DFT results

YAG (Y3Al5O12) [No. 230], Cl_O, at the chemical potential limit most favorable to the defect by r2SCAN with HSE06 band edges (remark: further charges may be stable) → formation energy E_f of the defect with charge +1 for a Fermi level at the top of the valence band -1.75 eV, formation energy E_f of the defect with charge -1 for a Fermi level at the top of the valence band 10.35 eV
MoTe2 [No. 187], Te_Mo, Wyck. 2h, x/a = 1/3, y/b = 2/3, z/c = 0.32, growth limit with the lowest defect E_f by r2SCAN+rVV10 with HSE06 band edges → formation energy E_f of the defect with charge +1 for a Fermi level at the top of the valence band 2.71 eV, formation energy E_f of the defect with charge 0 for a Fermi level at the top of the valence band 3.11 eV, formation energy E_f of the defect with charge -1 for a Fermi level at the top of the valence band 3.77 eV, formation energy E_f of the defect with charge -2 for a Fermi level at the top of the valence band 4.95 eV